Simulation summary

interstitial oxygen near the interface between amorphous HfO2 and the underlying amorphous Al2O3, a-Al2O3 side, 5.5 Å from interface 1, nearest neighbors 1 Al and 1 O (q = +1), 3 Al (q = -2)
functional: HSE06
remark: one site in one model; this method missed its lab check
thermodynamic charge-state transition energy (+1/0) measured from the valence band top of amorphous HfO2: 1.06 eV
thermodynamic transition level (+1/0), energy below the conduction band minimum of amorphous HfO2: 4.49 eV
thermodynamic charge-state transition energy (+1/0) measured from the valence band top of amorphous Al2O3: 1.00 eV
thermodynamic transition level (+1/0), energy below the conduction band minimum of amorphous Al2O3: 4.44 eV

gaseous Zr(GeH3)(NMe2)3, name: tris(dimethylamido)(germyl)zirconium
functional: G0W0@ωB97X-D3(BJ)//ωB97X-D3(BJ)
remark: not checked against measurements
EB of occupied level 1 (numbered from the HOMO, degenerate levels grouped): 8.1 eV
EB of occupied level 2 (numbered from the HOMO, degenerate levels grouped): 8.6 eV
EB of occupied level 3 (numbered from the HOMO, degenerate levels grouped): 10.7 eV
EB of occupied level 4 (numbered from the HOMO, degenerate levels grouped): 11.2 eV
EB of occupied level 5 (numbered from the HOMO, degenerate levels grouped): 13.2 eV
EB of occupied level 6 (numbered from the HOMO, degenerate levels grouped): 14.0 eV

cubic elemental silicon (310) surface in Fd-3m, one face of a slab cut with steps, 18.1 Å thick, lateral cell 10.18 by 10.18 Å, included angle 115°, uppermost Si on that face
functional: r2SCAN
net Bader charge, the lower of its 2 different values: 0.24 e
net Bader charge, the higher of its 2 different values: 0.31 e
shortest Si-Si distance, lower of its 2 distinct values: 2.283 Å
shortest silicon–silicon separation, upper of 2 distinct values: 2.312 Å

TaSi2 in P6222, Rh migration by the vacancy mechanism, on Si's site, paired with a vacancy of Si
functional: r2SCAN
Q_Bader(Rh), lowest-energy state: -0.81 e
m_Rh, lowest-energy state: 0 μB
defect-induced volume change upon relaxation, lowest-energy state: 0.3 Å³
shortest Rh–Si interatomic distance in the most stable configuration: 2.50 Å
shortest Rh–Ta interatomic distance in the most stable configuration: 2.58 Å

Mo(100) + 2.5 Br/nm² (adsorbed on the bare surface), 0.79 nm² surface cell
functional: RPBE//r²SCAN+rVV10
remark: r2SCAN+rVV10 missed its lab check on level shifts; r2SCAN+rVV10's magnetism here may be an artefact
electron work function: 3.93 eV
change in work function from the unmodified surface: 0.02 eV

zinc blende SiGe, Cr on the Si site, an ordered alloy, charge -1, spin 3/2, about C3v symmetry, nucleus: Cr with 4 Ge at 2.45 to 2.46 Å, part of the defect and with the most spin
functional: HSE06
remark: not checked against measurements; may be spin-contaminated
chromium-53 nuclear quadrupole coupling constant (NQCC): 33.4 MHz
η_EFG: 0.00

atomic Ru adsorbed on Ru/Si-terminated CsCl-type RuSi(110) precovered with 12.3 Si per nm², 0.97 nm² cell
functional: rev-vdW-DF2
remark: the surface itself rearranges
Bader charge on the adsorbate (net): -0.92 e
adsorption-induced work function change: 0.04 eV
highest harmonic vibrational frequency of the adsorbate: 213 cm-1

monoclinic gallia in C2/m, β-Ga2O3 structure, b < c < a, β = 104°
functional: r2SCAN
Bader charge of Ga on the site beside 6 O: 2.01 e

unsaturated bond on a Ga atom bonded to three N atoms, close to the interface of SiO2 on the polar faces of Al0.25Ga0.75N, 0.6 Å into the Al0.25Ga0.75N from interface 1, the metal face, (0001), of Al0.25Ga0.75N against SiO2, total charge 0, reaction: among the atoms of Ga-H + HF, a step that breaks Ga-H and O-H and forms Al-F, Ga-O, Ga-O and H-H
functional: HISS
remark: one path at one site in one model; a more direct path may be much lower; may include a change elsewhere in the stack; more than one step, with one saddle converged; not checked against measurements
energy of the activated complex (ref. charge-neutral passivated site alone and free HF): -0.34 eV

a free-standing (001) film of 2 cation layers cut from polar orthorhombic (Pca21) HfO2, polar axis c, with 2 H2O taken up on each face per 26 Å² cell
functional: one-shot HSE06 on r²SCAN+rVV10 orbitals and geometries
remark: not checked against measurements
energy of the parent bulk crystal relative to the bulk monoclinic (P21/c) phase: 71.9 meV per cation

zinc monoxide, Na–vacancy complex (Na_Zn–V_O), Q = 0, S = 1/2, point group ~Cs
functional: PBEsol on HSE06 geometries
remark: this charge is never the stable one
N↑ − N↓ summed over all Na atoms: 0.07 electrons
N↑ − N↓ summed over all O atoms: 0.41 electrons
N↑ − N↓ summed over all Zn atoms: 0.52 electrons

Ta site occupied by La in a stack of amorphous SiO2 between two TaN(001) contacts with an extra 4.0 O per nm², outermost electrode layer at interface 1, site coordinated by 5 N + 1 O, 8.0×10¹³ cm⁻²
functional: LAK
remark: one site in one model; includes another atom's leaving its site; only its sign was checked against measurements
electron Schottky barrier shift (positive if the effective work function rises): -0.06 eV